{"compound": "MoS₂", "system": "isolated sheet", "method": "RPBE", "VBM depth below vacuum [eV]": 5.83}
{"compound": "hexagonal close-packed Zr", "system": "neutral Hᵢ center, 36-atom host supercell", "method": "DFT-PBEsol", "maximum host-atom displacement Δr_max [Å]": 0.032}
{"compound": "TiSi₂", "system": "(001) slab, about 8 Å thick, with niobium in place of the outermost titanium", "method": "DFT-PBEsol", "mean NN distance [Å]": 2.535, "out-of-plane distance between the outermost atoms [Å]": 6.494, "nearest-neighbor distance between a substituted site and the rest of the film [Å]": 2.532}
{"compound": "GaAl4As4Sb", "space_group": "Cm", "system": "Te substituting for As (site 4 of 4), 1 in 12", "method": "PBE+D3(BJ)", "remark": "doubtful: the moment doesn't fit the electron count, so bands are partly filled on this k-mesh", "cell spin magnetic moment [μ_B]": 0.509, "highest spin magnetic moment among all atomic sites [μ_B]": 0.012}